Computed values

## sodium vanadium arsenide NaVAs (P4/nmm)
DFT (r2SCAN) results
maximum local magnetic moment: 1.55 μ_B
μ_0M_s: 0.00 T
unsigned degree of spin polarisation at E_F: 0.0 %
energy of the lowest non-ferromagnetic order relative to the ferromagnetic state: -138 meV per magnetic atom

## BaAl2GeS6 (P1)
r2SCANh results
V/N: 23.5 Å^3/atom

## TlMnRhSe3 (R3m)
DFT (r2SCAN) results
μ₀M (noncollinearity allowed): 0.00 T
resultant moment per magnetic site with spin orientations relaxed: 0.00 μ_B

## manganese molybdenum oxide Mn2MoO5 (I4_1/amd)
r2SCAN+U results
maximum local magnetic moment: 4.22 μ_B
μ_0M_s: 0.00 T
energy of the lowest non-ferromagnetic order relative to the ferromagnetic state: -35.6 meV per magnetic atom

## RaTiS3 (Cmc21)
r2SCAN+rVV10 results
ρ: 5.16 g/cm3
decomposition energy ΔE_d (compound minus competing phases): -44 meV/atom
cohesive energy of the solid: 5.13 eV per atom

## Zr2AsTe2 (R-3m)
r2SCAN+rVV10 results
E_f: -1.19 eV per atom

## yttrium aluminum fluoride YAlF6 (R-3)
DFT (r2SCAN) results
elastic shear modulus: 25 GPa
E-modulus: 43 GPa

## Sr2NI (R-3m)
r2SCAN+rVV10 results
ρ: 4.94 g/cm3
decomposition energy ΔE_d (compound minus competing phases): -82 meV/atom
cohesive energy of the solid: 3.88 eV per atom

## calcium platinum germanide CaPtGe (Pnma)
the RPA on formation and cohesion (on PBEsol's orbitals) results
ΔE_f^RPA: -0.88 eV per atom

## VGa intermetallic (Pmma)
DFT (r2SCAN) results
maximum local magnetic moment: 1.81 μ_B
μ_0M_s: 0.00 T
unsigned degree of spin polarisation at E_F: 0.0 %
energy of the lowest non-ferromagnetic order relative to the ferromagnetic state: -64 meV per magnetic atom

## Cr3Sb4O6F6 (I23)
DFT (PBE) results
maximum local magnetic moment: 2.94 μ_B
μ_0M_s: 0.46 T
unsigned degree of spin polarisation at E_F: 48 %
energy of the lowest non-ferromagnetic order relative to the ferromagnetic state: 59 meV per magnetic atom

## calcium copper sulfide CaCu2S2 (I4_1/amd), compare: structure
PBE against the same structure results
ΔE_PBE relative to the trial's reported lower-energy structure: 30 meV/atom

## CsFeF3 (C2/c)
DFT (r2SCAN) results
calculated energy gap: 0.58 eV

## RbFeIO6 (P312)
DFT (r2SCAN) results
remark: the magnetic order is undecided
maximum local magnetic moment: 1.67 μ_B
μ_0M_s: 0.17 T
energy of the lowest non-ferromagnetic order relative to the ferromagnetic state: 0.0 meV per magnetic atom

## sodium platinum telluride NaPtTe2 (R-3m)
DFT (r2SCAN) results
E_f: -0.54 eV per atom

## sodium silver bismuth oxide Na3AgBi2O6 (C2)
DFT (r2SCAN) results
high-frequency dielectric constant ε_∞ (r2SCAN): 5.40